DFT results

TlBiO2 (I-4m2)
functional: PBEsol
density: 9.01 g cm⁻³

lithium magnesium aluminum hydride LiMgAlH₆ (P2, #3)
functional: r2SCAN
density: 1.32 g cm⁻³
cohesive energy of the solid: 2.57 eV atom⁻¹